[r2SCAN] Rb₂CaZn₂Si₂H₁₀ (#2): magnetization M = 0.00 μ_B/atom
[PBEsol] NbSbO₅ (#14): magnetization M = 0.00 μ_B/atom
[r2SCAN] HfIn (#63): magnetization M = 0.00 μ_B/atom
[r2SCAN+rVV10] Ca₂Tb₂Se₅ (#164) (remark: 4f moments left out): magnetization M = 0.00 μ_B/atom
[r2SCAN] Nb₈AsS (#99): magnetization M = 0.00 μ_B/atom
[r2SCAN+rVV10] NiCoCrNbO6 (R-3): magnetization M = 0.00 μ_B/atom
[r2SCAN] LaTa₃O₉ (#11): magnetization M = 0.00 μ_B/atom
[r2SCAN] ScPt₇ (#139): magnetization M = 0.00 μ_B/atom
[HSE06] BaLa2O4 (Fd-3m): magnetization M = 0.00 μ_B/atom
[r2SCAN] Pb₂Be₈AlTaO₁₄ (#26): magnetization M = 0.00 μ_B/atom
[r2SCAN+rVV10] RbSrBi (P4/nmm): magnetization M = 0.00 μ_B/atom
[r2SCAN] Pt2GaGe (P21/c): magnetization M = 0.00 μ_B/atom
[r2SCAN] Mn₁₅Ge₅C₄ (#83): magnetization M = 0.15 μ_B/atom
[r2SCAN+rVV10] Y₂MgCd₃As₂Se₄ (#6): magnetization M = 0.00 μ_B/atom
[HSEsol] Zn₈Ge₃SiO₁₆ (#115): magnetization M = 0.00 μ_B/atom
[r2SCAN-L] Ru2GaAlGe (I41/amd): magnetization M = 0.00 μ_B/atom
[r2SCAN+rVV10] Sb8O11 (P3m1): magnetization M = 0.00 μ_B/atom
[r2SCAN] SnV2Br6 (P2221): magnetization M = 0.00 μ_B/atom
[r2SCAN] KLiSiAs₂ (#70): magnetization M = 0.00 μ_B/atom
[r2SCAN] Mg₂WMoN₄ (#187): magnetization M = 0.00 μ_B/atom
[r2SCAN] NdNi₂Si₂ (#139) (remark: 4f moments left out): magnetization M = 0.00 μ_B/atom
[r2SCAN+rVV10] Tl₂GaCl₉ (#20): magnetization M = 0.00 μ_B/atom
[r2SCAN] Nb6IrSn (Pm-3): magnetization M = 0.00 μ_B/atom
[r2SCANh] Cu11O12 (C2/m) (remark: the magnetic order is undecided): magnetization M = 0.00 μ_B/atom